1. rhombohedral Sb2Te3 (R-3m): r2SCAN+rVV10 density 6.30 g/cm³, energy above competing phases -36 meV/atom, cohesive energy 2.73 eV/atom; vs experiment: density = 6.49 g/cm³, cohesive energy = 2.53 eV per atom (heats of formation)
2. HfZr5N5 (#12), (010)-oriented surface: the study of adsorption in HSE06+D4 (starting from r2SCAN's structures) adsorption energy of H by HSE06+D4 -0.82 eV